Simulation summary

Fe6SnPb5 (space group Imm2) by PBEsol → energy of mixing ΔE_mix (reference states: FeSn and FePb, both in space group P6/mmm) 1.452 meV/atom, ν_H 0.268, polycrystalline longitudinal sound velocity 3.604 km s⁻¹, v_t (polycrystal) 2.029 km s⁻¹, θ_D from the mean sound velocity 252.8 K